Computed values

Task: estimate the r²SCAN+rVV10 result for the reaction O-H* + O-SiH2(NEt2)* → (O)2SiH2* + HNEt2 (later ligand exchange; following O-H* + SiH2(NEt2)2 → O-SiH2(NEt2)* + HNEt2; the grafted Si is bonded to one O of the surface) on OH-terminated amorphous SiO2 (4.1 OH/nm²) (A = 1.45 nm² per surface cell) (remark: not checked against measurements; one patch of a glass that a learned potential made).
Answer: E_rxn to the isolated products, best site sampled 0.11 eV

Q: What does RPBE//rev-vdW-DF2 give for *CH2CH → *CH2C + *H on the Al/Ni-terminated NiAl(110) facet (remark: not checked against measurements)?
A: The reaction energy for separately adsorbed reactants and products is -0.03 eV.

Task: estimate the RPBE//rev-vdW-DF2 result for the elementary step CH3C(C)O* + * → CH2C(C)O* + H* on Ru(10-15) (remark: not checked against measurements).
Answer: reaction energy for separately adsorbed reactants and products -0.30 eV

Task: estimate the RPBE//rev-vdW-DF2 result for the elementary step CH3C(CH2)OH* + * → CH3C(CH)OH* + H* on Mo(110) (remark: not checked against measurements).
Answer: reaction energy for separately adsorbed reactants and products -0.54 eV

Task: estimate the RPBE//rev-vdW-DF2 result for IrH(ad) + H(ad) → Ir(ad) + H2(ad) on Ir(111) (remark: this method puts whole depositions too far uphill).
Answer: reaction energy for separately adsorbed reactants and products 0.89 eV

Q: What does rev-vdW-DF2 give for the reaction CH3CH(CH3)NC(CH3)NC(CH2)CH3* + O* → CH3CH(CH3)NC(CH3)NC(CH2)CH2* + OH* on the Cu(111) surface (remark: not checked against measurements)?
A: The reaction energy for separately adsorbed reactants and products is -0.24 eV.

Task: estimate the optB88-vdW//r²SCAN+rVV10 result for the reaction Si(OH)(OtBu)3 → Si(OtBu)3* + OH* (Si(OH)(OtBu)3 = tris(tert-butoxy)(hydroxy)silane) on bare W(110) surface (A = 1.13 nm² per cell) (remark: not checked against measurements).
Answer: reaction energy with the products still adsorbed, referenced to the separated reactants -2.20 eV

Q: What does optB88-vdW//rev-vdW-DF2 give for the reaction Co(EtCp)2* → Co(cyclo[C(CHCH3)CHCHCHCH])(EtCp)* + H* on Al/Co-terminated CoAl(110) (remark: this method puts whole depositions too far uphill)?
A: The reaction energy for separately adsorbed reactants and products is -0.49 eV.

Task: estimate the rev-vdW-DF2//r²SCAN+rVV10 result for the reaction [C2H3O2]* + RuCpEt(CO)2 → [C2H3O2]Ru(C5H5)Et(CO)* + CO (RuCpEt(CO)2 = dicarbonyl(cyclopentadienyl)(ethyl)ruthenium) at a full inhibitor layer of acetic acid (bound by AcOH + NH2* → C2H3O2* + NH3; 4.3 per nm²) on a-Si3N4 with 4.3 NH2/nm² and 4.3 NH/nm² (A = 1.16 nm² per cell) (remark: not checked against measurements; its edge-sharing tetrahedra may be unusually reactive; one patch of a glass that a learned potential made; the slab has a lower form).
Answer: reaction energy with the products still adsorbed, referenced to the separated reactants 1.14 eV

Task: estimate the optB88-vdW//r²SCAN+rVV10 result for the reaction O-H* + HfI4 → O-HfI3* + HI at a full inhibitor layer of trimethoxy(propyl)silane (bound by Si(nPr)(OMe)3 + H* → SiC5H13O2* + CH4O; 2.5 per nm²) on amorphous HfO2 with 6.7 OH per nm² (1.19 nm² cell) (remark: not checked against measurements; one patch of a glass that a learned potential made; the separated products may be too high).
Answer: overall reaction energy, separated reactants to separated products -0.34 eV

Task: estimate the HSE06-D3(BJ)//r²SCAN+rVV10 result for the reaction BH3(g) → BH2* + H* (dissociative adsorption) at the two atoms of one dimer (bare Ge and bare Ge) on clean Ge(001)-(2×1) surface, εxx = εyy = −1.5% (A = 2.48 nm² per surface cell) (remark: not checked against measurements; other bonds change too).
Answer: reaction energy ΔE, separated reactants → product -1.46 eV

Q: What does rev-vdW-DF2 give for the reaction CCC* → C2* + C* on Si-terminated NbSi2(10-12) (remark: not checked against measurements; the surface itself rearranges)?
A: The reaction energy for separately adsorbed reactants and products is 0.82 eV.

Task: estimate the r²SCAN+rVV10 result for the etch step *CoBr + *Br → CoBr2(g) (the Co is an adatom, and takes Br from the terrace) on Co(0001) with its terrace covered by 4.8 Br per nm² (surface area of 0.84 nm² per cell) (remark: not checked against measurements; the product is barely a minimum).
Answer: ΔE_rxn (to adsorbed products) 0.01 eV

Task: estimate the RPBE//rev-vdW-DF2 result for Al–CH3CH(CH2)CH3 bond scission in Al(CH3CH(CH2)CH3)2I* yielding Al(CH3CH(CH2)CH3)I* and CH3CH(CH2)CH3* on the Al/Sc-terminated Al3Sc(111) slab (remark: this method puts whole depositions too far uphill; an adsorbate has partly split).
Answer: reaction energy for separately adsorbed reactants and products -0.12 eV

Task: estimate the r²SCAN+rVV10//rev-vdW-DF2 result for the surface reaction cyclo[C(CCO)CCHCHCH](ads) → cyclo[C(C)CCHCHCH](ads) + CO(ads) on Rh(211) (remark: not checked against measurements; the slab's lower magnetic state isn't used).
Answer: reaction energy for separately adsorbed reactants and products -0.76 eV

Task: estimate the rev-vdW-DF2 result for the reaction Al(N(CH3)2)Cl2* → Al(N(CH3)2)Cl* + Cl* on Al-terminated γ-TiAl(110) (remark: this method puts whole depositions too far uphill).
Answer: reaction energy for separately adsorbed reactants and products 0.21 eV